Calculated properties

1. monoclinic MoPt2S6 (space group C2/m, monoclinic): r2SCAN-L density of states within about 0.2 eV of the Fermi level 0.196 states/eV per atom, spin polarisation near the Fermi level 91.71 %, largest spin moment on one atom 1.665 μB
2. C8H20AsLiO4 (space group C2/c), at 3 GPa: HSE06+D3(BJ) calculated band gap 1.14 eV